Calculated properties

rock-salt ZnO (space group Fm-3m), +1% (111) biaxial strain; GW (G₀W₀@LDA); calculated minimum direct energy gap 3.114 eV [observed: unstrained ZnO (wurtzite, P63mc): band gap = 3.37 eV (bulk)]